Simulation summary

* InGaZnO4 (amorphous, quench rate = 3 K/ps), Zn atom (bonded to 4 O at 1.89 to 2.02 Å), defect-free, quenched sample 1: LAK on r2SCAN geometries (remark: such values missed their lab check; a learned potential made the glass) ⁶⁷Zn quadrupole coupling C_Q (eQV_zz/h) -12.3 MHz